| formula | symmetry | case | theory | remark | WF [eV] |
|---|---|---|---|---|---|
| cubic Ni | Fm-3m, No. 225 | freestanding 1.21-nm-thick (100)-oriented thin film, 7-atomic-layer-thick film | DFT (PBEsol) | this method missed its lab check on elements' work functions | 5.06 |